DFT results

## elementary step CCHC(C)O* + * → CCC(C)O* + H* on Mo(321)
harmonic transition-state theory on r2SCAN+rVV10//rev-vdW-DF2 results
remark: the same calculation in rev-vdW-DF2 missed its lab check on barriers
log10 of the forward rate constant in s⁻¹ (200 °C): 4.8
log10 of the forward rate constant in s⁻¹ (300 °C): 6.3
log10 of the forward rate constant in s⁻¹ (400 °C): 7.4
log10 of the backward rate constant in s⁻¹ (300 °C, per site at unit coverages): 4.4

## decomposition of adsorbed RuO(OH) to adsorbed RuO and adsorbed OH on the Ru(10-11) surface
harmonic transition-state theory on rev-vdW-DF2 results
remark: this method missed its lab check on barriers
log10 of the forward rate constant in s⁻¹ (200 °C): 6.2
log10 of the forward rate constant in s⁻¹ (300 °C): 7.4
log10 of the forward rate constant in s⁻¹ (400 °C): 8.3
log10 of the backward rate constant in s⁻¹ (300 °C, per site at unit coverages): 8.3